Calculated properties

| compound | space group | method | conduction-band effective mass [mₑ] |
|---|---|---|---|
| monoclinic Ge₂O₃ | P2₁/c | LAK | 0.90 |